Compound	System	Theory	Remark	Average interatomic distance in the bonds that stretch [angstrom]
α-cristobalite SiO2(101) with 4.9 single silanols per nm²	band of the symmetric Hf-C stretch of CH bonded to two C and Hf (mixed with the skeletal bend at Hf bonded to five C and three O; one mode per cell) at the reacting site after the step O-Hf(C5H5)(NMe2)(OH)* + H2O → O-Hf(C5H5)(OH)2* + HNMe2 (earlier: HfCp(NMe2)3 binds at O-H and loses NMe2 as HNMe2, then H2O replaces the grafted group's NMe2 with OH, releasing HNMe2), 1.6 nm² cell	rev-vdW-DF2	the product may have lower forms	2.511